crystal	case	theory	calculated band gap [eV]
SrNi2Ga2	(001) thin film, about 9 Å thick (on the ordered crystal's own axes)	SG4	0.00